Calculated properties

CH2CH2CH2CH2CHCH ring adsorbed on Mo(110) / optB88-vdW//rev-vdW-DF2 (remark: the same calculation in rev-vdW-DF2 missed its lab check on binding energies) / Gibbs adsorption energy within the harmonic approximation at 200 °C and 10 Pa: -0.37 eV / Gibbs adsorption energy within the harmonic approximation at 300 °C and 10 Pa: -0.09 eV / Gibbs adsorption energy within the harmonic approximation at 400 °C and 10 Pa: 0.18 eV
gaseous WEtCl5⁺, doublet, rearranged, cation of: pentachloro(ethyl)tungsten / ωB97X-D3(BJ) / minimum internuclear distance r_min(W–C): 3.610 angstrom / minimum internuclear distance r_min(W–Cl): 2.199 angstrom
a-InGaZnO (In:Ga:Zn = 3:1:1), O atom (bonded to 1 In, 1 Ga and 2 Zn; 3.28 Å from the defect) at an O vacancy (charge 0; the missing O was bonded to 3 In; nearest metals In at 1.7 Å, In at 2.0 Å, In at 2.6 Å, Zn at 3.3 Å and In at 3.6 Å) / r²SCAN (remark: such values missed their lab check; a learned potential made the glass) / electric quadrupole coupling constant C_Q of the O-17 nucleus: -2.91 MHz / η_Q: 0.27
Si–N bond cleavage by HF together with H3O⁺ in the silicon nitride cluster model Si(OH)3-NHSiH3 in aqueous solution, 1 M pre-complexed etchant, +3 explicit H2O, associative route / ωB97M-V/C-PCM//B3LYP-D4 (remark: this method missed its lab check; the change with temperature is unreliable; ωB97M-V's Si-N barriers are far below those from measured etch rates) / log10 of the Eyring rate constant per bond (s⁻¹) at 80 °C and 1 M preassociated etchant: 8.1
clean β-Si3N4(0001) surface, S atom (in C2H5S; bonded to C, and to N and Si of the surface) of reacted EtSH (split into C2H5S (on N and Si) and H (on Si)), surface coverage 0.67 nm⁻² / r2SCAN ΔSCF on r2SCAN+rVV10 geometries (remark: its lab check passed, but had no case like this; the surface is metastable, as it has a lower form; other products may be lower) / E_B(S 2p3/2) (adsorbate-free surface E_vac = 0, calibrated to one experimental line): 170.54 eV
heavily Nb-doped In2O3 (Ia-3) with 3.12% substitution on the In sublattice (9.5×10²⁰ cm⁻³), neutral impurity under periodic boundary conditions, site surrounded by 6 O, site-symmetry group 2, cell held at the undoped r2SCAN lattice, without spin-orbit coupling / r²SCAN (remark: the same calculation in HSE06 missed its lab check; another form is close in energy, and other methods may prefer it) / theoretical host band gap change from the same number of free electrons alone (jellium countercharge, no dopant atoms): -0.042 eV / shift of the absorption edge to higher energy in the dopant-free host with the same number of extra electrons in jellium: 1.684 eV / Drude effective mass of the pure host with as many conduction electrons on a homogeneous positive background: 0.462 m_e / unscreened free-carrier plasma energy of the undoped crystal with as many electrons and a uniform neutralising background: 2.39 eV
MnP-type ZrTe (Pnma), r2SCAN structure, axes b < c < a / r²SCAN / ⟨v_F⟩: 3.40 ×10⁵ m/s
5-layer stack of WS2 in AbA CaC AbA BcB CbC stacking, sites labeled bottom to top, uppercase for anions and lowercase for cations / optB86b-vdW (remark: not checked against measurements) / lattice const. (fixed to the 1L value): 3.168 angstrom / interlayer E_bind (per interface): 25.18 meV/Å² / out-of-plane potential difference (top minus bottom, in vacuum): -57.8 mV / 2D electric polarization along the upward surface normal: -0.512 pC/m
aqueous [TeF5(H2O)]⁻, octahedral, singlet / ωB97M-V/SMD//B3LYP-D4 with 12 explicit outer waters / summed IAO partial charge of the outer waters: -0.15 e
pristine W(110), reaction Zr(NMe2)4 → C8H23N4Zr* + H* (by C-H scission; Zr(NMe2)4 = tetrakis(dimethylamido)zirconium) at a full inhibitor layer of bis(dimethylamino)dimethylsilane (bound by SiMe2(NMe2)2 → SiC4H12N* + C2H6N*; 1.3 per nm²), less one molecule per cell,, lateral cell area 1.48 nm², under 10 Pa of gas / transition-state theory on r2SCAN+rVV10 (remark: not checked against measurements; its electronic state is in doubt; with estimated vibrations) / k_B T² d ln k/dT for the reaction from the adsorbed state at 250 °C: 0.36 eV / log10 A (s⁻¹), reaction from the adsorbed state, 250 °C: 13.1 / log k (base 10, k in s⁻¹) for the surface reaction from the adsorbed state at 250 °C: 9.6
Zn and Hf co-doped wurtzite AlN (8.33% and 8.33% of cation sites, respectively), unstressed, one Al40Zn4Hf4N48 SQS, uniform polarity inversion across the flat-layer hexagonal state / r²SCAN (remark: the same calculation in r2SCAN+rVV10 missed its lab check; real films switch at far lower fields) / intrinsic coercive field from the maximum slope of the switching path, forward: 25.6 MV/cm / homogeneous-switching coercive field from the path's steepest slope, backward: 25.2 MV/cm
Sn(NMe2)4 adsorbed on hydroxylated monoclinic ZrO2(-111), with 4.5 bridging OH per nm², intact molecule, surface coverage 0.75 nm^-2 / HSE06-D3//r2SCAN+rVV10 (remark: not checked against measurements; a bond of the surface opens) / adsorption energy E_ads (negative = exothermic): -2.39 eV
nitrided SiO2 on the polar faces of 4H-SiC, C atom (bonded to 1 H at 1.11 Å and 3 Si at 1.90 to 1.97 Å; bonded to the added H; 3.8 Å into the 4H-SiC from the interface at the Si face (0001) of 4H-SiC) at interstitial H (charge +1; 4.5 Å into the 4H-SiC from the interface at the Si face (0001) of 4H-SiC) in a stack / HSE06 ΔSCF (remark: atoms' shifts narrowly missed their lab check; one small model of the interface) / C 1s binding energy shift with respect to the same atom without the defect: 1.59 eV
an O vacancy holding one H in amorphous In-Zn oxide (In:Zn = 2:1), mean over sites, Fermi level at the conduction band minimum, against ½O2 and ½H2 / HSE06 (remark: a learned potential made the glass; not checked against measurements) / formation energy at charge +1: 2.40 eV
bare monoclinic HfO2(-111), surface O atom (bonded to H and 2 Hf; donating an H bond to F; 0.1 Å above the adsorbate-free surface's top heavy atom) beside reacted HF (split into F (on Hf) and H (on O)), coverage 0.76 per nm² / r2SCAN ΔSCF on r2SCAN+rVV10 geometries (remark: its lab check passed, but had no case like this; other products may be lower) / E_B(O 1s) (adsorbate-free surface E_vac = 0, calibrated to one experimental line): 536.80 eV / O 1s BE shift from the substrate signal: 1.32 eV / initial-state contribution to the substrate-referenced oxygen 1s binding-energy shift: 0.21 eV / final-state term of ΔE_B(O 1s) relative to the substrate peak: 1.11 eV
gas-phase dissociation RhMe(CO)4 → RhMe(CO)3 + CO / r2SCAN-D4//ωB97X-D3(BJ) (remark: not checked against measurements) / ΔE_diss(0 K): 0.82 eV
*SiH2CH3 → *CH3 + *SiH2 on the Si-terminated (110) facet of Mo5Si3 / r2SCAN+rVV10//rev-vdW-DF2 (remark: not checked against measurements) / energy of reaction with all species adsorbed separately: 0.52 eV
dual cation-doped m-HfO2 (P21/c) with La on 3.12% and Gd on 3.12% of cation sites and charge-compensating vacancies on 1.56% of O sites, 0 GPa, Hf30LaGdO63 quasirandom supercell, single configuration / r2SCAN+rVV10 (remark: not checked against measurements) / energy relative to the polar orthorhombic Pca2_1 phase: -23.0 meV per formula unit
diamond cubic Si (Fd-3m), Sb–Si defect pair (Sb_Si–Si_i), charge 0, spin 1/2, about Cs symmetry, nucleus: Si with 4 Si at 2.30 to 2.36 Å, 3.69 Å from the atom with the most spin, mean of 2 alike / r2SCAN on HSE06 geometries / spin-up minus spin-down electron count in the atom's Voronoi cell: 0.020 electrons
Si(001)-2x1:Cl, reaction AsH3(g) + Cl* → AsH2* + HCl(g) (exchange with a surface group; the two bonds swap partners) at a surface Ge atom next to Ge, cell cross-section 2.36 nm² parallel to the surface / r2SCAN+rVV10 (remark: not checked against measurements; includes a rearrangement after desorption) / energy of desorption of the gaseous product: -0.17 eV
a-InGaZnO (In:Ga:Zn = 1:3:2), O atom (neighbours Ga at 1.88 Å (which has 4 O), Ga at 2.02 Å (5 O), In at 2.17 Å (6 O)), no defects, quench #3, broadening = 1 eV, energy calibrated to expt. ZnO peak / r2SCAN with half a core hole (remark: not checked against measurements; a learned potential made the glass) / absolute height of the 1st of 2 peaks in the oxygen K-edge absorption spectrum: 1.23 Mb / O K-edge absorption cross section at the 2nd of 2 peaks: 0.93 Mb
adsorbed CH2 on β-phase Mo2N(001) with a mixed Mo–N termination / r2SCAN+rVV10//rev-vdW-DF2 (remark: the same calculation in rev-vdW-DF2 missed its lab check) / formation energy (reference species: CH4(g), H2(g)): 0.49 eV
clean TiN (100) facet, reaction HfCl4 → HfCl3* + Cl* at a full inhibitor layer of ethanol (bound by EtOH → C2H5O* + ½ H2; 6.7 per nm²), cell footprint 1.78 nm² / rev-vdW-DF2//r2SCAN+rVV10 (remark: not checked against measurements; from a constrained structure, not a true saddle; the top may be a constrained point on the way into the layer) / ΔE_TS (vs. separated reactants): 1.11 eV / transition-state destabilization by the inhibitor (positive if raised), inhibited minus uninhibited surface at their respective best sites: 2.77 eV
initially clean amorphous InGaZnO4 after adsorption of 6.0 HCl/nm², removal of one surface atom as InCl3(g), simulation cell with a 1.16 nm² cross-section parallel to the surface / rev-vdW-DF2//r2SCAN+rVV10 (remark: not checked against measurements; a rebuilt layer, which a real surface needn't reach; an upper bound; one patch of a glass that a learned potential made) / lowest removal energy found among the sites, with any ligands supplied by the surface: 3.14 eV